DFT results

Task: estimate the PBEsol result for a SnAu2BaS4(0 1 0) slab in I222, orthorhombic (t_film = 3.8 Å).
Answer: electron affinity 3.9 eV

Task: estimate the HSE06 result for neutral V_Te (site 2 of 2) in Zn5S3Te2 in Cm, monoclinic (30-atom simulation cell).
Answer: mean outward shift of the defect site's first shell of neighbours -0.298 Å and largest shift of a host atom 0.637 Å

Q: What does r²SCAN give for TiNb in P4/nmm?
A: The lattice constant a is 3.285 Å, the lattice constant c is 6.513 Å, the density is 6.652 g/cm³, the mean distance to the nearest neighbour is 2.813 Å and the shortest distance between two atoms is 2.802 Å.

Task: estimate the r²SCAN result for a bismuth selenide(0001) slab in R-3c, rhombohedral (t_film = 6.5 Å).
Answer: surface energy 0.3 J/m²

Task: estimate the r²SCAN result for the (100) surface of Ca2SnS4 in Pbam (14.1 Å film).
Answer: electron affinity 4.8 eV

Q: What does LDA give for SnCrO2 in P6_3/mmc, hexagonal?
A: The spin polarisation near the Fermi level is 48.06 % and the largest spin moment on one atom is 3.043 μB.

Q: What does r²SCAN give for Al2Ta3Zr3C4 in P3m1, trigonal?
A: The density of states within about 0.4 eV of the Fermi level is 0.306 states/eV per atom.

Task: estimate the PET-OMat-S (machine-learned potential) result for Ru3FeCa2Si2P2 in C2, monoclinic.
Answer: transverse speed of sound in a polycrystal 3.627 km/s and elastic Debye temperature 472.9 K

Q: What does r²SCAN+SOC give for La2Ta2O5Se2 in I4/mmm (remark: doubtful: the average over energy may be far from the value at the Fermi level itself, and can even change the other way)?
A: The density of states within about 0.4 eV of the Fermi level is 0.340 states/eV per atom.

Task: estimate the r²SCAN+D3(BJ)-ATM result for Sn_Sb in InCa4Sb in P4/mmm, tetragonal (1 in every 4 substituted).
Answer: density of states within about 0.4 eV of the Fermi level 0.455 states/eV per atom

Task: estimate the r²SCAN result for neutral v_Ir (site 1 of 4) in Ir9FeV2 in P4/mmm, tetragonal (48-atom simulation cell) (remark: not the ground state).
Answer: density of states within about 0.4 eV of the Fermi level 0.684 states/eV per atom, spin polarisation near the Fermi level 10.67 %, net spin moment of the cell 15.05 μB and largest spin moment on one atom 3.363 μB

Task: estimate the HSE06+D3(BJ) result for Ti2SbTe2 in R-3m, rhombohedral.
Answer: density of states within about 0.4 eV of the Fermi level 0.513 states/eV per atom

Task: estimate the PET-MAD-S 1.6 (machine-learned potential) result for aluminum selenide in I4_1md, tetragonal.
Answer: formation energy -1.0 eV per atom
As measured, Al2Se3 (phase not stated) has a formation enthalpy of -129 kcal/mol (298 K).

Task: estimate the PBEsol result for a NiRhFeMo(1 0 0) slab in I-4m2, tetragonal (t_film = 9.1 Å).
Answer: surface energy 3.0 J/m²

Q: What does PBEsol give for a Mn6V5Si(0 1 0) slab in Cmmm, orthorhombic (t_film = 6.0 Å) (remark: doubtful)?
A: The surface energy is 3.6 J/m².

Task: estimate the vdW-DF2 result for the (100) surface of YNbSi in I4/mmm (5.9 Å film) (remark: doubtful: it includes the strain energy of another functional's geometry).
Answer: surface energy 1.6 J/m²

Q: What does r²SCAN give for a (110) film of Ti2NbRu3 (about 9 Å thick ({110} on the underlying cubic axes), with Co for the outermost Ru)?
A: The work function is 4.2 eV.

Q: What does HSE06 give for CuSrO6I in P312, trigonal?
A: The electron effective mass is 2.20 electron masses.

Task: estimate the rVV10 result for Cl_Se (3-fold site) in As2SSe2 in C2/m, monoclinic (1 in every 12 substituted) (remark: doubtful: the moment doesn't fit the electron count, so bands are partly filled on this k-mesh).
Answer: net spin moment of the cell 0.647 μB and largest spin moment on one atom 0.111 μB

Q: What does HSE06 give for a Pd2SrSi2(1 0 0) slab in I4/mmm, tetragonal (t_film = 10.7 Å)?
A: The theoretical band gap is 0.0 eV.

Task: estimate the r²SCAN result for Al9Ag2Ti in P4/mmm, tetragonal.
Answer: lattice constant a 3.968 Å and lattice constant c 12.35 Å

Task: estimate the PBEsol result for Rb2NaRuF6 in Fm-3m.
Answer: lattice constant a 8.495 Å

Q: What does PBEsol give for neutral V_Cu in SnInCu in R-3m, rhombohedral (relative to the pure elements, supercell of 24 atoms)?
A: The formation energy is 0.3 eV.

Task: estimate the HISS+SOC result for a Pb3S2I2(0 0 1) slab in C2/m, monoclinic (t_film = 16.2 Å).
Answer: theoretical smallest direct gap 1.874 eV

Q: What does HSE06 give for a NiRuY2(1 1 0) slab in P4/mmm, tetragonal (t_film = 11.9 Å) (remark: doubtful)?
A: The density of states within about 0.2 eV of the Fermi level is 0.530 states/eV per atom.

Q: What does r²SCAN give for Zn3Cd3Se5Te in Cm, monoclinic?
A: The electron effective mass is 0.10 electron masses.

Q: What does PBEsol give for a Nb5Ta2(0001) slab in R-3m, rhombohedral (t_film = 13.3 Å)?
A: The surface energy is 2.9 J/m².

Q: What does HSE06 give for the (110) surface of HfRuFeGa in F-43m (8.6 Å film) (remark: doubtful: it includes the strain energy of another functional's geometry)?
A: The surface energy is 1.2 J/m².

Task: estimate the vdW-DF2 result for a cotunnite-type manganese(II) fluoride(0 0 1) slab (t_film = 3.4 Å) (remark: not the ground state).
Answer: largest spin moment on one atom 4.556 μB

Task: estimate the HSE06 result for Ca2CdO3 in P-3m1.
Answer: formation energy -2.4 eV per atom

Task: estimate the BEEF-vdW result for a Mo3WTa2N4(1 1 0) slab in P4mm, tetragonal (t_film = 6.4 Å).
Answer: density of states within about 0.2 eV of the Fermi level 0.523 states/eV per atom

Q: What does PBEsol give for Sn_Zn in Zn2AgLa in Fm-3m, cubic (1 in every 16 substituted)?
A: The substitution energy is -0.4 eV.